Simulation summary

P-3m1 CaCd2Sb2(0001) on I4/mmm Ba2ZnN2(101); r²SCAN+rVV10 with HSE06 band edges; E_v(film) - E_v(substrate) 0.79 eV; E_c(film) - E_c(substrate) 0.19 eV
F-43m GaP(111)B on F-43m AlP(111)A, fit 3; r²SCAN+rVV10 with HSE06 band edges (remark: not checked against measurements); E_v(film) - E_v(substrate) 0.69 eV; E_c(film) - E_c(substrate) 0.63 eV; vs experiment: the interface of AlP with GaP (zincblende): valence band offset = 0.55 eV (GaP's edge is the higher)
NbRuSb(110) [F-43m]/InGaSb2(100) [P-4m2] [zincblende (110)] heterostructure; r²SCAN+rVV10 with HSE06 band edges; E_v(film) - E_v(substrate) -0.17 eV; E_c(film) - E_c(substrate) 0.72 eV
P-3m1 HfS2(0001) on P63/mmc Na3P(0001); r²SCAN+rVV10 with HSE06 band edges; E_v(film) - E_v(substrate) -1.49 eV; E_c(film) - E_c(substrate) -0.80 eV